formula  system  functional  mean length of the bonds involved in the stretch [Å]  longitudinal interatomic force constant (Cartesian IFC) of the bond [eV/Å²]  contrib. of named motion to band [%]
α-cristobalite SiO2(101) with 4.9 single silanols per nm²  band of the Si-O stretch of O bonded to Hf and Si (mixed with the Hf-O stretch of O bonded to Hf and Si; one mode per cell) at the reacting site before the step Hf-O-H* + TiCl4 → Hf-O-TiCl3* + HCl (earlier: HfCl4 binds at O-H and loses Cl as HCl, then H2O replaces the grafted group's Cl with OH, releasing HCl (three times)), 1.6 nm² cell  r2SCAN+rVV10  1.608  26.6  48